DFT results

cubic CaCu4In [F-43m, #216] by PBEsol → electron-phonon coupling constant λ 0.313, electrons' mean free path at 300 K 9.518 nm
orthorhombic LaPdGa [Imm2, #44] by PBEsol → electron-phonon coupling constant λ 0.513, electrons' mean free path at 300 K 4.118 nm